Calculated properties

Crystal & Functional & Remark & Result \\
\hline
bcc Cr (111)/trigonal SrZn$_2$As$_2$ (0001) & r2SCAN+rVV10 & this method failed a lab check: work of separation & interfacial work of separation 2.67 J m⁻² \\
P-4m2 AlGaAs2(112) [zincblende (110)] on Fd-3m Si(110), fit 3 & r2SCAN+rVV10 & - & interfacial work of separation 2.58 J m⁻²; minimum atom–atom separation across the interface 2.37 Å; potential energy step across the interfacial dipole layer -0.35 eV \\
Ti$_{0.7}$Sr$_{0.3}$O$_{1.24}$N$_{0.31}$/4H-SiC heterojunction & r2SCAN with hybrid band edges & a learned potential made the glass; this method failed a lab check: barrier for electrons & conduction band offset (CBO, Ti$_{0.7}$Sr$_{0.3}$O$_{1.24}$N$_{0.31}$ relative to 4H-SiC) -0.228 eV \\
trigonal Cs$_2$PtC$_2$ (10-10)/monoclinic AlGa$_3$N$_4$ (010) [wurtzite (11-20)] & r2SCAN+rVV10 & - & interfacial work of separation 0.30 J m⁻²; closest atomic contact across the interface 3.45 Å; dipole potential step across the interface -1.26 eV \\
orthorhombic HfSi$_2$ (001)/α2-Ti$_3$Al (10-10) & r2SCAN+rVV10 & - & interfacial work of separation 3.76 J m⁻²; closest atomic contact across the interface 2.50 Å; contact potential V$_c$ 0.84 eV \\
junction between Ba$_{0.5}$Ca$_{0.5}$Zr$_{0.75}$Ti$_{0.25}$O$_3$ and PbSnO$_3$ (substrate: Ba$_{0.5}$Ca$_{0.5}$Zr$_{0.75}$Ti$_{0.25}$O$_3$(001)) & a dielectric-dependent hybrid+SOC & - & valence band discontinuity ΔE$_v$ (positive if higher in Ba$_{0.5}$Ca$_{0.5}$Zr$_{0.75}$Ti$_{0.25}$O$_3$) -0.963 eV; computed E$_g$(Ba$_{0.5}$Ca$_{0.5}$Zr$_{0.75}$Ti$_{0.25}$O$_3$) 4.582 eV; computed E$_g$(PbSnO$_3$) 3.001 eV \\
tetragonal Ta$_5$Ge$_3$ (101)/cubic SrPd$_2$ (111) & r2SCAN+rVV10 & - & interfacial work of separation 2.72 J m⁻²; closest atomic contact across the interface 2.43 Å; contact potential V$_c$ 1.09 eV \\
cubic GaSb (110)/chalcopyrite CuAlTe$_2$ (110), lattice match 4 & HSE06 & this method missed its lab check & valence band discontinuity ΔE$_v$ (positive if higher in GaSb) 0.59 eV; conduction band discontinuity ΔE$_c$ (positive if higher in GaSb) -0.87 eV \\